Computed values

Within r2SCAN, tetragonal GeB5As4 in I-4 is found to have a ρ_calc of 5.17 g/cm^3, a ΔE vs. competing phases of 165 meV/atom, a cohesive energy Ec of 4.61 eV/atom and a DOS at EF of 0.18 per eV per atom.

Within r2SCAN, harmonic, hexagonal LuTaP2 (lutetium tantalum phosphide) in P63/mmc is found to have a lowest optical phonon frequency ω_opt(Γ) in r2SCAN (< 0 if imaginary) of 71 cm⁻¹, a r2SCAN maximum zone-center phonon frequency without the nonanalytic correction of 385 cm⁻¹, a r2SCAN frequency of the softest cell-doubling mode (imaginary shown as negative) of 43 cm⁻¹, a r²SCAN minimum phonon frequency (negative if imaginary, otherwise set to 0) of 0 cm⁻¹, a maximum phonon energy ħω_max (r²SCAN) of 385 cm⁻¹ and a mean vibrational frequency from the r²SCAN functional of 227 cm⁻¹.

The (110) surface of marcasite-type RuTe2 in Pnnm was studied in r2SCAN, where its surface energy per unit area equals 1.15 J/m^2.

orthorhombic ordered Sc0.2Al0.8N in Cmc21 (NSP calculation) was studied in r2SCAN, where its enthalpy of formation equals -1.66 eV/atom.

Within r2SCAN, monoclinic Pr2MgNiO6 (praseodymium magnesium nickel oxide) in P21/m is found to have a rigidity modulus of 83 GPa and a modulus of elasticity of 210 GPa.

Within r2SCAN, orthorhombic Rb2Sn2O3 (rubidium tin oxide) in Pmmn is found to have a rigidity modulus of 18 GPa and a modulus of elasticity of 44 GPa.

rhombohedral CsPt2As3 (cesium platinum arsenide) in R-3m was studied in r2SCAN, where its enthalpy of formation equals -0.38 eV/atom.

Cs3RbPb2Ge2 in C2 was studied in r2SCAN, where its enthalpy of formation equals -0.33 eV/atom.

Within r2SCAN, SnSi7N10 in P21/m is found to have an enthalpy of formation of -1.10 eV/atom.

rhombohedral zinc metasilicate (ZnSiO3) in R3c was studied in r2SCAN, where its calculated minimum vertical gap between the valence and conduction bands equals 4.58 eV.

rhombohedral YV(BO3)2 in R-3 was studied in HSE06, where its calculated Eg equals 3.35 eV.

The (211) surface plane of cubic holmium dodecaboride (HoB12) in Fm-3m was studied in r2SCAN, where its surface energy per unit area equals 3.01 J/m^2.